Computed values

[r2SCAN ΔSCF on r2SCAN+rVV10 geometries] pristine Ru(0001), surface Ru atom (bonded to 9 Ru, and to O of the adsorbate; level with the adsorbate-free surface's top heavy atom; one of 2 alike) beside intact adsorbed HCHO, surface concentration Γ = 0.99 nm⁻²: Fermi-referenced Ru 3d5/2 XPS binding energy calibrated to a single measured peak = 279.80 eV, ruthenium 3d5/2 core-electron binding energy shift (ΔCEBE) from the same level in the substrate = -0.20 eV, Ru 3d5/2 BE shift from the substrate line (initial-state part only) = -0.12 eV, core-hole screening contribution to the Ru 3d5/2 BE shift relative to the substrate signal = -0.08 eV
[PBEsol ΔSCF on r2SCAN+rVV10 geometries] bare RuAl(110) surface, surface Ru atom (bonded to H, 6 Al and 4 Ru; level with the adsorbate-free surface's top heavy atom) beside reacted RuCp2 (split into C10H9Ru (on Al and Ru) and H (on Ru)), surface concentration Γ = 1.00 nm⁻² (remark: its lab check passed, but had no case like this; its calibration, in a metal, may not carry over; other products may be lower): Fermi-referenced Ru 3d5/2 XPS binding energy calibrated to a single measured peak = 278.61 eV